| crystal | space group | system | theory | remark | result |
|---|---|---|---|---|---|
| AlB2-type HfB2 | P6/mmm | (10-11) surface, 10.6 Å film | r2SCAN | - | surface energy 3.07 J/m² |
| NiAu4Ag | P4/mmm | neutral interstitial He, 24-atom cell | r2SCAN | - | largest shift of a host atom 0.467 Å |
| MnTiVS4 | Cm | (010)-oriented surface, 8.1 Å film | PBEsol | doubtful | surface energy 0.96 J/m² |
| Ba3PtO4 | I4/mmm | - | r2SCAN | - | lattice constant a 6.404 Å; lattice constant c 7.105 Å |
| CoNiGeSi | Pmm2 | (110) surface, 6.7 Å film | PET-OMat-S (machine-learned potential) | doubtful | surface energy 0.97 J/m² |
| Cu3AsS4 | Fmm2 | - | WC | - | density of states within about 0.4 eV of the Fermi level 0.209 states/eV per atom |
| Y3O4Cl | Cmcm | neutral vacant O site (site 1 of 3), 32-atom cell, from the pure elements | r2SCAN | - | formation energy 6.97 eV |
| YTi2Co3 | P4/mmm | substitutional Hf impurity at the Ti site, 1 in 8 | r2SCAN | doubtful: the cells may be in different spin or electronic states, so their differences needn't come from the stated change | substitution energy -2.37 eV |
| ZnAlAsS | R3m | - | LDA | - | mean electron effective mass 0.15 electron masses |
| ScZn2 | P6/mmm | (11-20)-oriented surface, 10.7 Å film | r2SCAN+rVV10 | - | surface energy 1.85 J/m² |
| RbCo2Se2 | I4/mmm | (101)-oriented surface, 3.7 Å film | r2SCAN | - | density of states within about 0.2 eV of the Fermi level 0.282 states/eV per atom; spin polarisation near the Fermi level -51.01 %; largest spin moment on one atom 1.924 μB |
| Al6P2As3Sb | Pmm2 | neutral F interstitial, 24-atom cell | PBEsol | - | largest shift of a host atom 0.362 Å |
| Hf3S2SeTe3 | R3 | isolated sheet, 1 layer | mBEEF | doubtful: it includes the strain energy of another functional's geometry | formation energy -1.23 eV per atom |
| TiRu2NiAl2 | P4mm | substitutional Hf impurity at the Ti site, 1 in 4 | r2SCAN | - | lattice constant a 3.045 Å; lattice constant c 8.752 Å; mean distance from the doped site to its 14 nearest neighbours 2.806 Å; change in volume per atom 1.704 % |
| MnPt5 | C2/m | - | PBEsol+SOC | not the ground state | density of states within about 0.4 eV of the Fermi level 1.097 states/eV per atom; largest spin moment on one atom 3.691 μB; largest orbital moment on one atom, in size 0.047 μB |
| Cd4FeOSe4 | I-4 | - | r2SCAN | - | volume 24.7 Å³ per atom |
| TiVO4 | Imm2 | (010)-oriented surface, 5.6 Å film | LDA+U | - | net magnetic moment 0.17 μB per atom |
| MoPt3Pd3 | P63/m | (0001)-oriented surface, 9.0 Å film | r2SCAN | - | mean distance to the nearest neighbour 2.686 Å; distance between the film's outermost nuclei 6.911 Å; shortest distance between two atoms 2.595 Å |
| MgPb3S4 | C2/m | - | SOGGA | - | calculated band gap 0.50 eV |
| TiTaSi | P4/nmm | (100)-oriented surface, 10.7 Å film | r2SCAN | - | work function 4.08 eV |
| ordered BaLaZr1.5Ti0.5N5 | I4mm | - | PBEsol | - | volume 15.4 Å³ per atom |
| SrMgIrO6 | P312 | (11-20)-oriented surface, 7.8 Å film | HSE06 | doubtful: it includes the strain energy of another functional's geometry | surface energy 0.00 J/m² |
| Hf3Ta2NbC6 | P-1 | neutral interstitial O, 24-atom cell | r2SCAN | - | density of states within about 0.4 eV of the Fermi level 0.246 states/eV per atom |
| MgLaRu | P-62m | (10-10)-oriented surface, 18.8 Å film | PBEsol | - | density of states within about 0.2 eV of the Fermi level 0.478 states/eV per atom |
| stannite Cu2FeSnS4 | - | substitutional Zn impurity at the Cu site, 1 in 8 | BEEF-vdW | not the ground state | net spin moment of the cell 15.01 μB; largest spin moment on one atom 3.080 μB |
| Mg3Y2Cu | R-3m | neutral vacant Cu site, 24-atom cell, from the pure elements | r2SCAN+D3(BJ)+SOC | - | formation energy 1.21 eV |
| BaCu2Te2 | Pnma | (010) surface, 8.8 Å film | r2SCAN+D4 | - | electron affinity 2.55 eV |
| ordered Zn0.1Cd0.3Hg0.6S0.4Te0.6 | Pm | - | Stillinger-Weber (force field) | - | volume 29.4 Å³ per atom |
| ordered GaAlSTe1.5Se0.5 | P1 | - | MS1 | - | hole mass (harmonic mean over directions) 0.550 m_e |
| ZrTaSi | P4/nmm | (100) surface, 5.7 Å film | HISS | - | density of states within about 0.2 eV of the Fermi level 0.732 states/eV per atom |
| PtPd4InGe | P4/mmm | substitutional Ag impurity at the Pt site, 1 in 4 | PBEsol | - | substitution energy 0.00 eV |
| ScRhCuSi2 | I-4m2 | - | HSE06 | - | density of states within about 0.4 eV of the Fermi level 0.452 states/eV per atom |